First-principles data

crystal	symmetry	case	theory	remark	result
strontium nitrate (Sr(NO₃)₂)	Pa-3	interstitial Li (Liᵢ)	r²SCAN with HSE06 band edges	further charges may be stable	unpaired-electron count n_unp at a net charge of +1 0.00; unpaired-electron count n_unp at a net charge of 0 1
L21 MnRu₂Ge (111) surface	-	outermost layer Ge, subsurface Ru and, on the other side, outermost layer Ru, subsurface Mn	r2SCAN meta-GGA	-	average surface formation energy 2.65 J/m2; half the trace of the mean surface stress tensor (tensile positive) 1.3 N/m
(VₓNb₁₋ₓ)₂O₅ (x = 0.25)	C2/c	random mixed crystal	HSE06 hybrid DFT	-	computed fundamental gap including spin–orbit effects 3.37 eV
Sn₂In₂S₃ (221) surface	C2/c	outermost layer S, subsurface S and In₄Sn₄S₂	r²SCAN+rVV10	-	work function Φ 4.05 eV
SrPTe3	P21/c	C on P's site	r²SCAN+rVV10 with HSE06 band edges	-	PL FWHM (300 K, electron capture, initial charge 0) 0.23 eV
cobalt antimonate (CoSb₂O₆)	P4₂/mnm	(001) surface plane, outermost layer CoO₂, subsurface SbO₂, from the bulk band edges	r²SCAN+U	-	E_vac − E_CBM 5.33 eV
α-zinc diphosphide	-	S at the P position (S_P), Wyck. 8b, frac. coords. 0.01 0.02 0.37	HSE06 hybrid DFT	-	(0/+1) charge transition level above the VBM 1.62 eV; (0/+1) charge transition level below the CBM 0.52 eV; (-1/0) charge transition level above the VBM 1.71 eV; (-1/0) charge transition level below the CBM 0.44 eV
magnesium thioaluminate (MgAl₂S₄)	R-3m	N at the S position (N_S), 6c site (0, 0, 0.12), most favorable growth conditions for this defect	r²SCAN+rVV10 with HSE06 band edges	further charges may be stable	defect formation energy of the 0 charge state for E_F at the valence band edge 2.11 eV; defect formation energy of the -1 charge state for E_F at the valence band edge 2.71 eV